the transition state of the gas-phase reaction Ru(C2H5)Cp(CO)2 + cyclo[OSiH2OSiH2OSiH2OSiH2] → Ru(OSiH2OSiH2OSiH2OSiH2CH2CH3)Cp(CO)2 (singlet path; second reactant: a molecular model of a siloxane ring of four Si; surface modeled: silica) was studied in ωB97X-D3(BJ), where its Ru-C Mayer bond order (breaking bond) equals 0.12 and its Ru-O Mayer bond order (forming bond) equals 0.14.